{"compound": "Ag2TaNbO6", "space_group": "R3", "system": "-1% biaxial strain in the (0001) plane", "method": "HSE06@PBE", "theoretical band-gap energy [eV]": 3.53}
{"compound": "MgSiN2 (magnesium silicon nitride)", "space_group": "P3m1", "method": "GW (G₀W₀@PBE)", "theoretical band-gap energy [eV]": 2.81, "experiment": "MgSiN2 (Pna21): band gap 5.6 eV (X-ray emission and absorption)"}